Calculated properties

When gaseous HfBr(NMe2) (name: bromo(dimethylamido)hafnium) is calculated with binary-encounter-Bethe (BEB) theory on G0W0 levels//ωB97X-D3(BJ) (remark: not checked against measurements; the spin-orbit correction may lower a closed shell slightly too much), the maximum total electron-impact ionization cross section is 18.7 Å² and the electron energy at the ionization cross section maximum is 62 eV.